Simulation summary

| Formula | System | Functional | Remark | Result |
|---|---|---|---|---|
| the reaction CCCC* → 2 C2* on Co/Si-terminated CoSi(100) | - | rev-vdW-DF2 | this method missed its lab check | activation barrier from the adsorbed reactant 0.97 eV |
| dissociation of adsorbed CH3CHO into adsorbed CH3CO and H on Ru(0001) | - | optB88-vdW//rev-vdW-DF2 | the same calculation in rev-vdW-DF2 missed its lab check | activation barrier from the adsorbed reactant 0.15 eV; energy of the transition state relative to the gas-phase reactant -1.07 eV |
| the reaction Rh(acac)(CO)2* → Rh(acac)(CO)* + CO* on Rh(111) precovered with 1.3 acac per nm² | 1.57 nm² cell, acac: acetylacetonate | r2SCAN+rVV10//rev-vdW-DF2 | the same calculation in rev-vdW-DF2 missed its lab check on clean surfaces' barriers; the slab's lower magnetic state isn't used | activation barrier from the adsorbed reactant 0.54 eV; energy of the transition state relative to the gas-phase reactant -3.34 eV; energy of the transition state less that on the clean surface, both relative to the gas 0.37 eV |
| scission of surface-bound CCHC into surface-bound CHC and a carbon adatom on Ir(211) | - | optB88-vdW//rev-vdW-DF2 | the same calculation in rev-vdW-DF2 missed its lab check | activation barrier from the adsorbed reactant 1.19 eV |
| H scission step SiH2OC(CH3)(CHC(CH3)(O))* → SiHOC(CH3)(CHC(CH3)(O))* + H* on the (110) facet of Mo | - | optB88-vdW//rev-vdW-DF2 | the same calculation in rev-vdW-DF2 missed its lab check | activation barrier from the adsorbed reactant 0.17 eV |
| reaction CH* → C* + H* on Si-terminated hexagonal MoSi2(10-11) | - | RPBE//rev-vdW-DF2 | - | activation barrier from the adsorbed reactant 1.69 eV |
| reaction of adsorbed MoO(NH) to form adsorbed Mo(OH)N at the molybdenum/nitrogen-terminated (001) face of beta-phase Mo2N | - | r2SCAN+rVV10//rev-vdW-DF2 | the same calculation in rev-vdW-DF2 missed its lab check | activation barrier from the adsorbed reactant 2.86 eV |
| loss of one Cl atom from adsorbed Al(CH3)Cl2 to the surface, forming Al(CH3)Cl* and Cl*, on Al-terminated CuAl2(001) (θ phase) | - | r2SCAN+rVV10//rev-vdW-DF2 | the same calculation in rev-vdW-DF2 missed its lab check | activation barrier from the adsorbed reactant 0.34 eV; energy of the transition state relative to the gas-phase reactant -1.30 eV |
| the reaction AlH(CH3)2* → AlH(CH3)* + CH3* on Al/Sc-terminated Al3Sc(111) precovered with 16.4 Al per nm² | 1.16 nm² cell | optB88-vdW//rev-vdW-DF2 | the same calculation in rev-vdW-DF2 missed its lab check on clean surfaces' barriers; the surface itself rearranges; the layer rearranges into a lower form than its reference; an adsorbed state may be short-lived; counts from the reactant's rearranged layer | activation barrier from the adsorbed reactant 0.56 eV |
| the reaction AlH3I* → AlH3* + I* on Cu(111) | - | r2SCAN+rVV10//rev-vdW-DF2 | the same calculation in rev-vdW-DF2 missed its lab check; a bond is so stretched that an adsorbate may be little more than its pieces | activation barrier from the adsorbed reactant 0.14 eV |
| SiHF2(a) → SiHF(a) + F(a) on the Si-terminated (111) face of TiSi2, Strukturbericht C54 | - | optB88-vdW//rev-vdW-DF2 | the same calculation in rev-vdW-DF2 missed its lab check | activation barrier from the adsorbed reactant 0.40 eV |
| reaction cyclo[CCHCHCHCH]* → CHCHCHCHC* on Ru/Si-terminated CsCl-type RuSi(110) | - | r2SCAN+rVV10//rev-vdW-DF2 | the same calculation in rev-vdW-DF2 missed its lab check | activation barrier from the adsorbed reactant 1.36 eV |